DFT results

Hf2Mo (P4/mmm) was studied in MACE-MPA-0 (machine-learned potential), where its mean atomic volume equals 19.9 Å3/atom.

Within B1WC, K2Rb2SSe (P4mm) is found to have a computed Eg^dir of 2.716 eV and a median photon energy of the optical transitions of 6.463 eV.

Sc2HfZn (P4/mmm) was studied in RPA@r2SCAN, where its enthalpy of formation equals -0.16 eV/atom.

GaB2N3 (P3m1) was studied in DFT-PBEsol, where its mean atomic volume equals 7.6 Å3/atom.